First-principles data

We ran r2SCAN+rVV10 on the (0001) Ni3V surface (space group P63/mmc) (8.2 Å slab) and found that its E_vac − EF is 5.14 eV.
When the (1 1 0) PdFeZr2 surface (space group P4/mmm) (4.5 Å slab) is calculated with r2SCAN, the E_vac − EF is 3.69 eV.
When the (10-10) Bi2GaHf6 surface (space group P-62m) (6.6 Å slab) is calculated with r2SCAN+SOC, the E_vac − EF is 3.88 eV.
We ran BEEF-vdW on the (100) surface of Y4ZnGa3 (space group Imm2) (7.9 Å film) and found that its E_vac − EF is 3.31 eV.
When the (0 0 1) RhCa2N2 surface (space group I4/mmm) (12.2 Å slab) is calculated with LDA, the E_vac − EF is 2.95 eV.
When a (001) thin film of Co7Nb2 (ca. 12 Å thick) is calculated with PBEsol, the E_vac − EF is 5.00 eV.
When the (0 1 0) BiAg3Te4 surface (space group Pmn21) (15.5 Å slab) is calculated with PBEsol, the E_vac − EF is 4.88 eV.
We ran PBEsol on the (11-20) surface of Zr2Ni3CuGa2 (space group P3m1) (8.2 Å film) and found that its E_vac − EF is 4.35 eV.
We ran r2SCAN+D3(BJ) on a 2D sheet of VTi2Se6 (space group C2/m) (1L) and found that its E_vac − EF is 5.76 eV.
We ran r2SCAN on the (1 0 0) IrRuBaAs2 surface (space group I-4m2) (8.2 Å slab) and found that its E_vac − EF is 3.87 eV.
We ran PBEsol on the (1 1 0) IrSc2Mg surface (space group P4/mmm) (17.6 Å slab) and found that its E_vac − EF is 3.53 eV.
When the (1 0 0) Zn5Cu4Ba2 surface (space group C2/m) (5.1 Å slab) is calculated with rev-vdW-DF2, the E_vac − EF is 2.41 eV.
We ran OFR2 on the (100) surface of TaNi5 (space group C2/m) (15.2 Å film) and found that its E_vac − EF is 4.63 eV.
When the (1 1 0) WNbTa4 surface (space group P4/mmm) (4.6 Å slab) is calculated with HISS+SOC, the E_vac − EF is 4.80 eV.
We ran r2SCAN on the (1 0 0) La3GeN surface (space group P4/mbm) (10.5 Å slab) and found that its E_vac − EF is 2.06 eV.
We ran r2SCAN+SOC on the (11-20) AlGaIrCa surface (space group R3m) (12.8 Å slab) and found that its E_vac − EF is 4.09 eV.
We ran PBEsol on the (0 1 0) Ga2AuPt surface (space group Pmc21) (12.7 Å slab) and found that its E_vac − EF is 4.62 eV.
When a (101) film of BaPt4Al4 (about 8 Å thick (on the ordered crystal's own axes), with In for the outermost Al) is calculated with PBEsol, the E_vac − EF is 4.30 eV.
When the (1 1 0) GaCuY2 surface (space group P4/mmm) (7.3 Å slab) is calculated with LDA, the E_vac − EF is 3.62 eV.
When the (0 1 0) Sn2Au3Mg8 surface (space group Cmmm) (13.7 Å slab) is calculated with r2SCAN, the E_vac − EF is 4.49 eV.
When the (0 0 1) AlCuCr surface (space group P4/nmm) (8.4 Å slab) is calculated with HSE12s, the E_vac − EF is 4.79 eV.
We ran PBEsol on the (1 0 0) SnInCu surface (space group P4/nmm) (4.5 Å slab) and found that its E_vac − EF is 4.19 eV.
We ran r2SCAN+D3(BJ)-ATM on the (1 0 0) SnAg3 surface (space group I4/mmm) (4.2 Å slab) (remark: doubtful: the k-mesh, or the interpolation on it, may be too coarse) and found that its E_vac − EF is 4.25 eV.
When the (0 0 1) AuYSi surface (space group Pnma) (7.7 Å slab) is calculated with PBEsol, the E_vac − EF is 3.06 eV.
When a 2D sheet of InYSe3 (space group P3m1) (3L) is calculated with HSE06+D3(BJ) (remark: doubtful), the E_vac − EF is 7.33 eV.
We ran HSE06 on the (11-20) surface of Hf3C2 (space group R-3m) (6.5 Å film) and found that its E_vac − EF is 3.21 eV.
We ran r2SCAN on the (110) surface of V5MoFe4 (space group P4/mmm) (4.1 Å film) (remark: doubtful) and found that its E_vac − EF is 4.49 eV.
When the (1 1 0) AgCrTi2 surface (space group P4/mmm) (4.3 Å slab) is calculated with r2SCAN, the E_vac − EF is 4.04 eV.
We ran MGGAC on the (0 1 0) AlCr surface (space group Pnma) (4.1 Å slab) (remark: doubtful) and found that its E_vac − EF is 4.64 eV.
We ran PBEsol on the (1 1 0) NbZrO4 surface (space group I41md) (4.8 Å slab) and found that its E_vac − EF is 3.80 eV.
We ran optB88-vdW on the (1 1 0) Nb2Ti2ZrN5 surface (space group I4mm) (8.7 Å slab) and found that its E_vac − EF is 3.03 eV.
When the (1 0 0) IrV5 surface (space group Cmmm) (8.5 Å slab) is calculated with r2SCAN+SOC, the E_vac − EF is 4.88 eV.